Computed values

TlAlGeSiO₆ [I4₁/a, tetragonal] was studied in HSE06, where its calculated min. direct gap equals 5.91 eV.
RaO [Fm-3m] was studied in HSE06, where its calculated min. direct gap equals 3.12 eV.
Within HSE06, DyZrNS₂ [C2/m, monoclinic] (remark: 4f levels left out) is found to have a calculated min. direct gap of 2.37 eV.
Pd2PtP4S2 [P21/c] was studied in HSE06, where its calculated min. direct gap equals 1.90 eV.
Within HSE06, Zn₅Te₄S [Imm2, orthorhombic] is found to have a calculated min. direct gap of 2.00 eV.
Ba₂Ga₂GeP₂N₈ [Pmn2₁, orthorhombic] was studied in HSE06, where its calculated min. direct gap equals 3.92 eV.
KMgAlAs₂ [P2/m, monoclinic] was studied in HSE06, where its calculated min. direct gap equals 1.70 eV, its theoretical density equals 3.14 g/cm^3 and its energy above the convex hull of competing phases equals -22 meV/atom.
Within HSE06, CaTiVCo₂Sb₃ [P3m1, trigonal] is found to have a calculated min. direct gap of 1.23 eV.